r²SCAN+rVV10 gives Fm-3m NbN(100) on P-1 In4Sn3O12(01-1) (remark: this method failed a lab check: work of separation) an ideal work of separation (W_sep) of 2.47 J m⁻². r²SCAN+rVV10 gives CaF2-type nickel disilicide (111) on a calcium ferrite-type strontium indate (100) substrate a minimum atom–atom distance between film and substrate of 1.64 Å and a potential step due to the interface dipole of 0.76 eV. r²SCAN+rVV10 with HSE06 band edges gives tin selenide (100) (Pnma) on top of MoSi2-type OsAl2(110) an E_v(SnSe) - E_v(OsAl2) of -0.49 eV and an E_c(SnSe) - E_c(OsAl2) of -0.54 eV. r²SCAN predicts that Si→Ga substitution at the NiSi(001)/Si(001) junction interface (0.56×10¹⁴ per cm²) (remark: an idealized interface; this method failed its lab check) has an electron Schottky barrier height shift, doped minus undoped of -0.02 eV. HSE06 predicts that As in place of Si at the interface of Ti5Si3(0001) on Si(111) (1.95×10¹⁴ per cm²) (remark: another sort of site lies lower; the contact is strongly strained; an idealized interface; the same calculation in r2SCAN failed its lab check) has a ΔE vs. main interface site (Si site, Si interior) of 1.28 eV, an energy at the substitutional site in the third Si atomic layer relative to the main interface site of 0.57 eV, an energy at the Si site in the second atomic layer of Ti5Si3 relative to the main interface site of 0.00 eV, an E_rel of the interface interstitial vs. the main interface site of -0.57 eV and a ΔE (substituting for Si in bulk Ti5Si3, relative to the main interface site) of 0.18 eV. r²SCAN gives Rh2Si on CdZnTe2(001) an areal energy density of the interface of 1.19 J m⁻². r²SCAN+rVV10 predicts that bct indium(101) on a hexagonal LaCu2(10-11) substrate has an ideal work of separation (W_sep) of 1.96 J m⁻², a minimum atom–atom distance between film and substrate of 2.63 Å and a Φ(In) − Φ(LaCu2) of 0.87 eV. r²SCAN+rVV10 predicts that a CuPd(110) coating on titanium nitride (001) has a separation work of 2.46 J m⁻², a W_adh (upper limit 2 × metal surface energy) of 2.46 J m⁻², a θ_c of 75 degrees and an interfacial distance of 2.23 Å. r²SCAN+rVV10 with HSE06 band edges gives Ni(111) on BaO(001) (rock salt structure) an n-type Schottky barrier height of 1.33 eV. HSE06 + spin-orbit coupling predicts that the Ga0.9375Al0.0625N–Ga0.5625Al0.4375N heterointerface grown on GaN(0001) has an E_c(Ga0.5625Al0.4375N) - E_c(Ga0.9375Al0.0625N) of 0.425 eV, a calculated energy gap of Ga0.9375Al0.0625N of 3.346 eV and a calculated energy gap of Ga0.5625Al0.4375N of 4.003 eV. r²SCAN gives tin on an aluminum nitride (10-10) substrate an areal energy density of the interface of 1.83 J m⁻². r²SCAN+rVV10 gives tetragonal copper indium diselenide (110) on a rhombohedral barium titanate (11-20) substrate an ideal work of separation (W_sep) of 1.01 J m⁻², a minimum atom–atom distance between film and substrate of 2.25 Å and a potential step due to the interface dipole of 1.19 eV. r²SCAN+rVV10 with HSE06 band edges predicts that silica(001) (I-42d) on top of cubic copper niobium selenide (100) has an E_v(SiO2) - E_v(Cu3NbSe4) of -3.75 eV and an E_c(SiO2) - E_c(Cu3NbSe4) of 1.92 eV. r²SCAN+rVV10 with HSE06 band edges gives I4/mmm La2O2Te(101) on P63mc MgTe(10-10) an E_v(La2O2Te) - E_v(MgTe) of 0.33 eV and an E_c(La2O2Te) - E_c(MgTe) of -0.17 eV. r²SCAN+rVV10 with HSE06 band edges predicts that body-centered cubic niobium(110)/rhombohedral Ba3As2O8(01-12) (remark: this method failed a lab check: a barrier's change between two metals on one substrate) has an n-type Schottky barrier height of 1.57 eV and a p-type Schottky barrier height of 4.70 eV. r²SCAN gives a crystalline NbTa/alumina gate stack, with 7 O/nm² at the interface (remark: a learned potential made the glass) a work function of the metal surface exposed by separating the interface of 4.579 eV and a work of separation W_sep without relaxation of 1.445 J m⁻². r²SCAN+rVV10 with HSE06 band edges predicts that tetragonal Si3Ge(112) [diamond structure (110)] on top of orthorhombic indium monosulfide (100) has an E_v(Si3Ge) - E_v(InS) of 1.67 eV and an E_c(Si3Ge) - E_c(InS) of 0.60 eV. r²SCAN with HSE06 band edges gives BeCu on ZnO(0001) (remark: this method failed its lab check) an n-type Schottky barrier height of -0.95 eV and a p-type Schottky barrier height of 3.45 eV. r²SCAN+rVV10 gives t-HfO2(100) on a tetragonal tungsten trioxide (001) substrate an ideal work of separation (W_sep) of 0.53 J m⁻², a minimum atom–atom distance between film and substrate of 2.25 Å and a potential step due to the interface dipole of -0.01 eV. HSE06 + spin-orbit coupling predicts that Si0.21875Ge0.75Sn0.03125/Ge on Ge(110) has an E_c(Ge) - E_c(Si0.21875Ge0.75Sn0.03125) of -0.014 eV, an E_v(Si0.21875Ge0.75Sn0.03125) - E_v(Ge) of -0.123 eV, a calculated energy gap of Si0.21875Ge0.75Sn0.03125 of 0.853 eV and a calculated energy gap of Ge of 0.716 eV. r²SCAN+rVV10 gives P63/mmc Hf(0001) on Pm-3m TaIr3(111) an ideal work of separation (W_sep) of 5.38 J m⁻², a minimum atom–atom distance between film and substrate of 2.60 Å and a Φ(Hf) − Φ(TaIr3) of -0.80 eV. r²SCAN with HSE06 band edges gives pentatantalum trisilicide on a silicon(111) substrate, with segregated N (remark: this method failed its lab check) an n-type Schottky barrier height of 0.65 eV and a p-type Schottky barrier height of 0.47 eV. HSE06 predicts that an interfacial Sb_Ge or Sb_Si defect in the Ge/Si(110) heterostructure (1.59×10¹⁴ per cm²) has an interface segregation energy E_seg with respect to bulk Si of 0.02 eV, an interface segregation energy E_seg with respect to bulk Ge of 0.02 eV and a transfer energy from bulk Si to bulk Ge of 0.00 eV. r²SCAN+rVV10 with HSE06 band edges gives the tungsten ditelluride/WSeTe vdW heterojunction (remark: this method failed a lab check: barrier for holes) an E_v(WSeTe) - E_v(WTe2) of 0.033 eV. r²SCAN+rVV10 predicts that Cmcm BaZnOS(010) on Pbca ZnSb(001) has an ideal work of separation (W_sep) of 0.83 J m⁻², a minimum atom–atom distance between film and substrate of 2.43 Å and a potential step due to the interface dipole of -0.61 eV. r²SCAN+rVV10 predicts that cubic aluminum arsenide (100) on a tetragonal Rb2HgO2(001) substrate has an ideal work of separation (W_sep) of 0.97 J m⁻², a minimum atom–atom distance between film and substrate of 1.81 Å and a potential step due to the interface dipole of 5.19 eV. r²SCAN+rVV10 with HSE06 band edges gives hexagonal tantalum disilicide (10-10)/half-Heusler YNiSb(100) (remark: this method failed a lab check: a barrier's change between two metals on one substrate) an n-type Schottky barrier height of 0.14 eV and a p-type Schottky barrier height of 0.26 eV. r²SCAN+rVV10 gives P63/mmc Ho(0001) on Pm-3n Mo3Ga(111) an ideal work of separation (W_sep) of 3.81 J m⁻², a minimum atom–atom distance between film and substrate of 2.92 Å and a Φ(Ho) − Φ(Mo3Ga) of -0.59 eV. r²SCAN gives niobium disilicide on a SiGe(110) substrate an areal energy density of the interface of 1.43 J m⁻². r²SCAN predicts that Rh2Sn on GaAs(001) has an areal energy density of the interface of 0.58 J m⁻². r²SCAN+rVV10 with HSE06 band edges predicts that monoclinic zinc metavanadate (10-1) on top of hexagonal indium nitride (10-10) has an E_v(ZnV2O6) - E_v(InN) of -1.63 eV and an E_c(ZnV2O6) - E_c(InN) of 1.27 eV. a dielectric-dependent hybrid + spin-orbit coupling predicts that KNbO3/AgTa0.75Nb0.25O3 on YScO3(001) (remark: this method failed a lab check: barrier for electrons) has an E_c(AgTa0.75Nb0.25O3) - E_c(KNbO3) of 0.480 eV.